Calculated properties

ThPa3Co4Sn4 in C2 (no spin) was studied in DFT (r2SCAN), where its ΔEf equals -0.40 eV atom⁻¹.

CrFe2Pt in P4/mmm was studied in DFT (r2SCAN), where its ΔEf equals -0.22 eV atom⁻¹.